Computed values

r²SCAN gives Fr2Zr(PO4)2 [P-3m1, #164] an electron density-of-states effective mass of 2.1 m₀, a CB effective density of states at 300 K of 7.5e+19 per cm³, a gap to the next-higher conduction band of 0.26 eV, a m_h of 6.2 m₀, a m*_DOS,h of 15 m₀ and a VB effective density of states at 300 K of 1.5e+21 per cm³.
r²SCAN+rVV10 gives the sodium barium yttrium chloride NaBaYCl6 [P-31c, #163] an electron density-of-states effective mass of 6.8 m₀, a CB effective density of states at 300 K of 4.5e+20 per cm³, a gap to the next-higher conduction band of 0.00 eV, a m_h of 7.7 m₀, a m*_DOS,h of 14 m₀ and a VB effective density of states at 300 K of 1.3e+21 per cm³.
r²SCAN+U predicts that Ni3PoO6 [R3] has an electron density-of-states effective mass of 0.25 m₀, a CB effective density of states at 300 K of 3.2e+18 per cm³, an energy offset of the next same-spin conduction band of 3.43 eV, an exchange splitting between the conduction band minima of the two spin channels of 0.07 eV, a m_h of 3.7 m₀ and a m*_DOS,h of 3.2 m₀.
r²SCAN+U gives the strontium manganese oxide Sr3Mn2O8 [R-3m, #166] an electron density-of-states effective mass of 9.0 m₀, a CB effective density of states at 300 K of 6.8e+20 per cm³, an energy offset of the next same-spin conduction band of 0.00 eV, a m_h of 8.8 m₀, a m*_DOS,h of 10 m₀ and a VB effective density of states at 300 K of 8.3e+20 per cm³.